First-principles data

Crystal  Symmetry  Theory  N(E) within ~0.4 eV of EF [states/eV per atom]
tetragonal CrMnAl  #107  r²SCAN  0.589
orthorhombic BaLaGeSn  #38  r²SCAN  0.742